compound  space group  method  remark  formation energy [eV/atom]
AuCuSn2  P3m1  GGA-PBE  -  -0.13
Pb₂SeTe  Pmc2₁, no. 26  GGA-PBEsol  -  -0.38
Nb₂RuCo₃  P6₃/mmc, no. 194  GGA-PBEsol  -  -0.20
CdZn₃SSe₃  R3m, no. 160  r²SCAN  -  -0.83
In₅PAs₂Sb₂  Cm, no. 8  PBE+D3(BJ)  doubtful: it includes the strain energy of another functional's geometry  -0.11
Na₂PdI₆  I4/mmm, no. 139  BLYP  doubtful: it includes the strain energy of another functional's geometry  -0.55
RhNiCu  Fmm2, no. 42  LDA  doubtful: it includes the strain energy of another functional's geometry  0.25
Cu₂GaAlO₄  P3̄m1, no. 164  LDA  -  -1.93